First-principles data

| Compound | Case | Theory | Remark | Result |
|---|---|---|---|---|
| amorphous indium gallium zinc oxide with an atomic ratio of In:Ga:Zn = 4:2:3 | O atom (bonded to 3 In and 1 Zn; 2.81 Å from the defect) at interstitial H (charge +1; as a hydroxyl; nearest metals Zn at 2.3 Å, In at 2.6 Å, In at 2.6 Å, Zn at 2.6 Å and In at 3.0 Å) | HSE06 on r2SCAN geometries | such values missed their lab check; a learned potential made the glass; the structure isn't a minimum in HSE06; includes a lasting rearrangement of the glass | electric quadrupole coupling constant C_Q of the O-17 nucleus 2.48 MHz |
| gas-phase dissociative ionization e⁻ + InH2(tBu) → InH(tBu)⁺ + H + 2 e⁻ | - | CCSD(T)//ωB97X-D3(BJ) | not checked against measurements | 0 K thermochemical threshold energy 8.96 eV |